{"compound": "rhombohedral K2CdSe2O6", "space_group": "R-3m", "system": "under biaxial strain of +0.5% in the (0001) plane", "method": "PET-OMat-S (machine-learned potential)", "energy relative to the unstrained cell [meV/atom]": 0.306, "mean in-plane stress, positive in tension [GPa]": 0.570}
{"compound": "rhombohedral Li2CdZnF6", "space_group": "R3", "system": "under biaxial strain of -1.5% in the (11-20) plane", "method": "DFT-PBEsol", "energy relative to the unstrained cell [meV/atom]": 1.635, "mean in-plane stress, positive in tension [GPa]": -1.528}
{"compound": "tetragonal BaFeCoAs2", "space_group": "I-4m2", "system": "+2.4% (100) biaxial strain, out-of-plane dimension fixed", "method": "MACE-MPA-0 (machine-learned potential)", "energy relative to the unstrained cell [meV/atom]": 13.56, "mean in-plane stress, positive in tension [GPa]": 4.491}
{"compound": "monoclinic IrPtNi2Si4", "space_group": "Pm", "system": "under uniaxial strain of +0.5% in the [001] direction", "method": "MACE-MPA-0 (machine-learned potential)", "energy relative to the unstrained cell [meV/atom]": 0.138, "uniaxial stress, positive in tension [GPa]": 0.670}